First-principles data

formula & space group & method & result & lab value \\
\hline
Ba2AuGa & R3m & r2SCAN+rVV10 & magnetic polarization J 0.033 T; electron spin polarisation at ε_F 22 % & - \\
Ba2MnO3F & P4/nmm & r2SCAN+U & magnetic polarization J 0.42 T; electron spin polarisation at ε_F 100 % & - \\
CoPd6Au & P4/mmm & DFT (r2SCAN) & magnetic polarization J 0.39 T; electron spin polarisation at ε_F -53 % & - \\
Cs4ReO5 & I4 & r2SCAN+rVV10 & magnetic polarization J 0.051 T & - \\
Ni4PdPt5 & Pmmm & DFT (r2SCAN) & magnetic polarization J 0.50 T; electron spin polarisation at ε_F -56 % & - \\
CaCo2Zn & R3m & DFT (r2SCAN) & magnetic polarization J 0.42 T; electron spin polarisation at ε_F -16 % & - \\
RbCeIn2Br6 & R3 & r2SCAN+U & magnetic polarization J 0.028 T & - \\
BaLa2Ni & R3m & DFT (r2SCAN) & magnetic polarization J 0.014 T; electron spin polarisation at ε_F -17 % & - \\
Ag3HfF8 & Pm-3m & DFT (r2SCAN) & magnetic polarization J 0.072 T; electron spin polarisation at ε_F -100 % & - \\
C15 PuRh2 & - & DFT (r2SCAN) & magnetic polarization J 1.06 T; electron spin polarisation at ε_F 64 % & - \\
Y6MnTe2 & P-62m & r2SCAN+rVV10 & magnetic polarization J 0.029 T; electron spin polarisation at ε_F 16 % & - \\
Fe2MnAl & P4/mmm & DFT (r2SCAN) & magnetic polarization J 0.86 T; electron spin polarisation at ε_F -18 % & Fe2MnAl (L21): saturation moment per atom 0.395 μB (spontaneous magnetisation at 4.2 or 5 K) \\
Ni3MnCr2(PO4)6 & R3 & r2SCAN+U & magnetic polarization J 0.028 T & - \\
Sr4Ce3PuN8 & R-3m & DFT (r2SCAN) & magnetic polarization J 0.17 T & - \\
Mo2CrMn5B2 & P4/mbm & DFT (r2SCAN) & magnetic polarization J 0.075 T; electron spin polarisation at ε_F -7 % & - \\
C24H22CuN4O10S2 & P-1 & r2SCAN+rVV10 & magnetic polarization J 0.020 T & - \\
K2CaUS4 & P2/m & r2SCAN+rVV10 & magnetic polarization J 0.11 T & - \\
AgMnCr4S8 & F-43m & DFT (r2SCAN) & magnetic polarization J 0.72 T; electron spin polarisation at ε_F 100 % & - \\
Ni4Ir3Zn & C2/m & DFT (r2SCAN) & magnetic polarization J 0.39 T; electron spin polarisation at ε_F -27 % & - \\
Cu5FeO8 & F-43m & r2SCAN+U & magnetic polarization J 0.25 T & - \\
Ti6Mn5Ga & Immm & DFT (r2SCAN) & magnetic polarization J 0.34 T; electron spin polarisation at ε_F -46 % & - \\
Na3U2TiS6 & C2/m & DFT (r2SCAN) & magnetic polarization J 0.31 T; electron spin polarisation at ε_F 100 % & - \\
V3Ru3Rh2 & Pmmm & DFT (r2SCAN) & magnetic polarization J 0.081 T; electron spin polarisation at ε_F 22 % & - \\
HfNiRu2B & P4/mmm & DFT (r2SCAN) & magnetic polarization J 0.17 T; electron spin polarisation at ε_F -68 % & - \\
Rb4N2Cl3 & C2/c & r2SCAN+rVV10 & magnetic polarization J 0.042 T & - \\
Cs2Zn3RhF12 & R-3m & DFT (r2SCAN) & magnetic polarization J 0.037 T; electron spin polarisation at ε_F -67 % & - \\
TiBO3 & C2/c & r2SCAN+U & magnetic polarization J 0.25 T & - \\
Sc3Sn & I4/mmm & DFT (r2SCAN) & magnetic polarization J 0.12 T; electron spin polarisation at ε_F 71 % & - \\
NiPtCuAl & F-43m & DFT (r2SCAN) & magnetic polarization J 0.049 T; electron spin polarisation at ε_F -11 % & - \\
FeNi & C2/m & DFT (r2SCAN) & magnetic polarization J 1.84 T; electron spin polarisation at ε_F -64 % & FeNi (Fm-3m): saturation magnetisation 1.596 T (298 K) \\
LiCdPdF6 & P42nm & DFT (r2SCAN) & magnetic polarization J 0.10 T & - \\
Na2LiPdF6 & P21/c & DFT (r2SCAN) & magnetic polarization J 0.10 T & - \\